DFT results

Within DD-r2SCANH with spin-orbit coupling, LiCuTe in P4/nmm, #129 is found to have a minimum direct energy gap less the fundamental gap with the dielectric-dependent hybrid DD-r²SCANH of 0.38 eV. Within PBEsol, Al2O3: α-Al2O3 with 1 C, 1 Mg and 2 H added, and 2 Al removed, in charge state +2, structure 8ee894 is found to have an energy difference ΔE with respect to the starting configuration of -8.42 eV. RhAs (rhodium monoarsenide) in Pnma, #62 was studied in r2SCAN meta-GGA, where its formation enthalpy equals -0.52 eV/atom. Within r2SCAN meta-GGA, NiBe4Al in P6_3mc, #186 is found to have a V/N of 9.0 Å³ per atom. Na3MoO4I in P4/nmm, #129 was studied in r2SCAN+U, where its formation enthalpy equals -1.93 eV/atom. Cs2ThI6 in Fm-3m, #225 was studied in r2SCAN+rVV10, where its D_calc equals 4.91 g/cm3, its E_compound − E_competing phases equals -60 meV per atom and its crystal binding energy relative to isolated atoms equals 3.49 eV/atom. Within r2SCAN meta-GGA, MgPdSn in Pnma is found to have a D_calc of 7.05 g/cm3, an E_compound − E_competing phases of 31 meV per atom, a crystal binding energy relative to isolated atoms of 3.54 eV/atom and a total DOS at the Fermi energy of 0.23 per eV per atom. monoclinic rubidium tantalate was studied in r2SCAN meta-GGA, where its depth of the hole polaron level equals 2.12 eV and its self-trapping energy of the hole polaron equals 0.85 eV. hBN with substitutional C at the B(-1,0), B(-1,1), B(0,0), B(0,1), N(-1,-1), N(-1,0), N(0,-1) and N(0,0) sites was studied in r2SCAN Berry phase and orbital centroids, where its Stark-effect dipole moment change equals 5.44 D. Within PBE0, Cs3YAs2O6 in P-3m1, #164 is found to have a PBE0 band gap of 4.98 eV. Within r2SCAN+rVV10, the (211) surface plane of LaPd3Se4 in Pm-3n, #223 is found to have an E_vac − EF of 4.91 eV. Within r2SCAN meta-GGA, KGe2N3 in Cmc2_1, #36 is found to have a formation enthalpy of -0.27 eV/atom. Within r2SCAN+rVV10, LiSr2Cu3Se4 in Pm, #6 is found to have a V/N of 21.1 Å³ per atom. Hf2GaSb3 in P-4m2, #115 was studied in DFT (PBE), where its D_calc equals 9.75 g/cm3, its E_compound − E_competing phases equals -26 meV per atom, its crystal binding energy relative to isolated atoms equals 4.36 eV/atom and its total DOS at the Fermi energy equals 0.38 per eV per atom. Within r2SCAN meta-GGA, Nd4CdS5F4 in P4/nmm, #129 (face: (1 1 5)) is found to have a weighted surface energy of the Wulff shape of 0.61 J m-2, a dominant facet family's share of the equilibrium crystal shape (ECS) area of 45 %, a degree of flatness of the equilibrium particle shape of 2.04, an equilibrium crystal shape (ECS) elongation of 1, a degree of sphericity of the equilibrium crystal habit of 0.83 and a ΔEf (5 nm particle) of -2.873 eV/atom. PbTa2O6 (lead metatantalate) in P-31m, #162 was studied in r2SCAN meta-GGA, where its V/N equals 14.5 Å³ per atom.